First-principles data

crystal, space group, theory, remark, result, observed
CaAg6Au6, Immm, r²SCAN, -, ⟨ε_2^inter⟩ (800–2500 nm) 32, -
Y4NiMn3O12, P-1, r2SCAN+U, -, mean Bader effective charge Q_B of Y 2.24 e; mean Bader effective charge Q_B of Ni 1.32 e; mean Bader effective charge Q_B of Mn 1.86 e; mean Bader effective charge Q_B of O -1.32 e, -
Na2SrZn2S4, C2/m, r²SCAN, -, mean atoms-in-molecules (AIM) basin volume for Na 10.2 Å3; mean atoms-in-molecules (AIM) basin volume for Sr 17.9 Å3; mean atoms-in-molecules (AIM) basin volume for Zn 13.9 Å3; mean atoms-in-molecules (AIM) basin volume for S 34.8 Å3, -
Sr8In, I4/mmm, r²SCAN, -, Re(ε) at 633 nm -7.3; ε_2 at 633 nm 8.4, -
Ga2AlAsTe3, Cm, r2SCAN+rVV10, -, atomic volume 28 Å3/atom, -
ErAuSn, P63mc, r²SCAN, -, n(Er 5d) per atom summed over filled states 2.2; E_F-referenced center of mass of the occupied Er 5d partial DOS -3.27 eV; n(Au 5d) per atom summed over filled states 9.5; E_F-referenced center of mass of the occupied Au 5d partial DOS -5.81 eV; n(Sn 5s) per atom summed over filled states 1.4; E_F-referenced center of mass of the occupied Sn 5s partial DOS -8.45 eV, -
TiBiH, P4/nmm, r2SCAN+rVV10, -, atomic volume 17 Å3/atom, -
Ca2NiPt3Ge4, P-4m2, r²SCAN, -, n(Ni 3d) per atom summed over filled states 8.9; E_F-referenced center of mass of the occupied Ni 3d partial DOS -1.83 eV; n(Pt 5d) per atom summed over filled states 9.0; E_F-referenced center of mass of the occupied Pt 5d partial DOS -4.07 eV; n(Ge 4s) per atom summed over filled states 1.5; E_F-referenced center of mass of the occupied Ge 4s partial DOS -9.18 eV, -
Na3Sm2BiS6, C2/m, r²SCAN, 4f levels left out, computed bandgap energy 2.9 eV, -
NiPt, R-3m, r²SCAN, -, atomic volume 13 Å3/atom, -
W2MnFe3, P63/mmc, r²SCAN, -, Fe–Fe nearest-neighbor distance 2.27 Å; shortest Mn–Fe distance 2.42 Å; shortest W–Fe distance 2.75 Å, -
YRuRh2C, P4/mmm, r²SCAN, -, bulk modulus B_0 218 GPa, -
EuPtIn, Pnma, r²SCAN, -, C11 106 GPa; C12 63.6 GPa; C13 51.4 GPa; C22 110 GPa; C23 80.0 GPa; C33 125 GPa, -
TaCuSi2, P4/nmm, r²SCAN, -, interband imaginary permittivity ε″ at 0.5 eV 17; interband imaginary permittivity ε″ at 0.75 eV 22; interband imaginary permittivity ε″ at 1 eV 33; interband imaginary permittivity ε″ at 1.25 eV 20; interband imaginary permittivity ε″ at 1.5 eV 18; interband imaginary permittivity ε″ at 2 eV 29, -
SrCdP2O7, P21/c, r²SCAN, -, hole effective mass along the b axis 3.7 m_e; hole mass 2° off the a-axis 7.3 m_e, -
Mg30CdZnO32, P4/mmm, r²SCAN, -, electron effective mass for density of states calculations 0.39 m_e; conduction-band effective DOS at 300 K 6e+18 cm⁻³; energy of the next conduction band above the lowest one 2.23 eV; m_h 1.7 m_e; m_dh* 3.4 m_e; effective density of states in the valence band at 300 K 1.6e+20 cm⁻³, -
Ca3Tm2UN6, C2/m, r²SCAN, -, out-of-plane (⊥ ab) electron effective mass m* 3.3 m_e; conduction-band effective mass along b 3.8 m_e; electron effective mass along a 7.8 m_e, -
Ta13W3, Amm2, r²SCAN, -, Re(ε) at 633 nm -0.31; ε_2 at 633 nm 12, -
SiO2, P1, r²SCAN, -, "E_g (r2SCAN, no SOC) 6.39 eV", "SiO2 (amorphous, fused silica): band gap 8.9 eV"
NaC2N3, P21/c, r²SCAN, -, electron effective mass along a 3.0 m_e, -
Cs4AsF, C2/c, r2SCAN + spin-orbit coupling, -, VB spin splitting 0.00 meV; VB spin-splitting coefficient α 0.00 eV Å; spin-orbit-induced spin splitting in the conduction band 0.00 meV; coefficient α of the linear-in-k spin splitting in the conduction band 0.00 eV Å, -
RaCrTeO6, C2, r²SCAN, -, principal EFG component V_zz at the Te site 9.89 ×10²¹ V/m²; η of the EFG at Te 0.07, -
Ag6NiF8, R-3, r2SCAN+U shifted to the HSE06 gap, -, refractive index in the long-wavelength limit 1.86; high-frequency dielectric constant ε_∞ 3.46; RI at 589 nm 1.93; Δn(λ → ∞) 0.049; birefringence Δn at 589 nm 0.059; absorption threshold for vertical transitions at α = 1 μm⁻¹ 2.63 eV, -
Mg2NiF6, P42/mnm, r2SCAN+U, -, ΔE_f -3.3 eV atom⁻¹, -
Ca5YGa6, Immm, r²SCAN, -, shortest Y–Ga distance 3.05 Å; shortest Ca–Ga distance 3.10 Å, -
Ti6RhAs2, P-62m, r²SCAN, -, principal EFG component V_zz at the Rh site 19.6 ×10²¹ V/m²; η of the EFG at Rh 0.00; principal EFG component V_zz at the As site 1.50 ×10²¹ V/m²; η of the EFG at As 0.00; unsigned quadrupole coupling constant (QCC) of As 11.2 MHz; highest nuclear quadrupole resonance frequency of arsenic 5.62 MHz, -
Mg2Pt5B, I4mm, r²SCAN, -, bulk resistivity times mean free path along the axis where the product is largest 18.8 ×10⁻¹⁶ Ω m², -
potassium hydrosulfide (KSH), P21/m, r2SCAN shifted to the HSE06 gap, -, refractive index in the long-wavelength limit 1.69; high-frequency dielectric constant ε_∞ 2.84; RI at 589 nm 1.72; Δn(λ → ∞) 0.012; birefringence Δn at 589 nm 0.005; Abbe number (ν_d) 27, -
SrZnIn2, Cmcm, r²SCAN, -, principal EFG component V_zz at the Sr site 0.86 ×10²¹ V/m²; η of the EFG at Sr 0.27; unsigned quadrupole coupling constant (QCC) of Sr 6.38 MHz; highest nuclear quadrupole resonance frequency of strontium 1.06 MHz; principal EFG component V_zz at the Zn site -1.91 ×10²¹ V/m²; η of the EFG at Zn 0.52, -
Sc2TiSnC, P4/mmm, r²SCAN, -, mean atoms-in-molecules (AIM) basin volume for Sc 11.2 Å3; mean atoms-in-molecules (AIM) basin volume for Ti 12.6 Å3; mean atoms-in-molecules (AIM) basin volume for Sn 35.8 Å3; mean atoms-in-molecules (AIM) basin volume for C 16.4 Å3, -
Cr2Co5Ni4, C2/m, r²SCAN, -, N(E_F) 0.88 per eV per atom, -
cubic perovskite rubidium lead fluoride, -, r²SCAN, -, C11 99.3 GPa; C12 18.3 GPa; C44 7.5 GPa, -